Calculated properties

## B3 aluminum monophosphide, Au in an interstitial position
r²SCAN results
remark: this charge state isn't settled
nearest-neighbour distance dNN of Au (neighbour: Al), charge 0: 2.43 Å